First-principles data

[rMS-RPBEl] Hf3ZrCN3 (Pm-3m), +1.6% biaxial strain in the (110) plane: density of states within about 0.2 eV of the Fermi level = 0.279 states/eV per atom
[HISS] Ti₃Mo₂ (R3̄m), under biaxial strain of +2% in the (0001) plane, other dimensions fixed (remark: without LO-TO splitting): top optical phonon = 277 cm⁻¹
[DFT (PBEsol)] BaSr₃Cd₄In₄ (Pm): density of states within about 0.4 eV of the Fermi level = 0.532 states/eV per atom, shear modulus (Hill average) = 23.09 GPa, Young's modulus (Hill average) = 57.85 GPa, Poisson's ratio (Hill average) = 0.253, longitudinal speed of sound in a polycrystal = 3.338 km/s, transverse speed of sound in a polycrystal = 1.919 km/s
[HSE06 hybrid DFT] Mg3Sc2Os (P4/mmm) (remark: without LO-TO splitting): top optical phonon = 316 cm⁻¹
[r2SCAN meta-GGA] 2H-Si, (101̄0) in-plane biaxial strain of +1.5%: energy relative to the unstrained cell = 6.323 meV/atom, mean in-plane stress, positive in tension = 3.287 GPa
[HSE06 hybrid DFT] Mo2TiSi3 (Amm2), +1.5% uniaxial strain along [010] (remark: without LO-TO splitting): top optical phonon = 409 cm⁻¹
[r2SCAN+D3(BJ)] Hf₃S₂SeTe₃ (R3), (0001) in-plane biaxial strain of -1%: strain normal to the (0001) plane = 0.487 %
[HSE06@PBE] AlPO₄ (I4̄): calculated band gap = 7.7 eV [experiment: AlPO4 (phase not stated): optical gap = 8.1 eV]
[rSCAN] Zr3SiSe (Cmcm), +2.4% biaxial strain in the (001) plane, other dimensions held: density of states within about 0.2 eV of the Fermi level = 0.551 states/eV per atom
[HSE03] ScNi₄Ga (Cmmm): density of states within about 0.2 eV of the Fermi level = 0.407 states/eV per atom
[DFT (PBEsol)] Ba₂Ca₂SiGeSe₈ (Pm), in the Ba₂Ca₂SiGeS₈ lattice (remark: without LO-TO splitting): top optical phonon = 457 cm⁻¹
[DFT (PBEsol)] Cd₄Al (Immm): calculated band gap = 0.0 eV